DFT results

Within r2SCAN+rVV10, a $\mathrm{As_{S}}$ center (next to 4 Zn) in rhombohedral HgZn$_2$S$_2$Se in R3m, #160 (1 in 8) (remark: doubtful: the moment doesn't fit the electron count, so bands are partly filled on this k-mesh) is found to have a theoretical largest energy gap near the Fermi level of 0.594 eV and a theoretical E$_{LUMO}$ − E$_{HOMO}$ of 0.000 eV.

In substituting for Ca (site 1 of 3) in Ca5MgS6 in C2/m (20% In) was studied in hybrid DFT (HSE06), where its theoretical largest energy gap near the Fermi level equals 1.661 eV, its theoretical E$_{LUMO}$ − E$_{HOMO}$ equals 0.304 eV, its M$_{tot}$ per cell equals 0.998 μ_B and its max. atomic spin moment m$_s$ equals 0.384 μ_B.

A $\mathrm{Sb_{Ti}}$ center in HfGa2-type TiAl$_2$ (1 in 8) was studied in optB88-vdW (remark: doubtful: it includes the strain energy of another functional's geometry), where its energy of substitution equals 2.96 eV.

tetragonal Ti$_4$RuFe$_3$ in P4/mmm, #123 was studied in SevenNet-0 (machine-learned potential) (remark: without LO-TO splitting), where its highest-frequency Γ mode without LO–TO splitting equals 298 1/cm.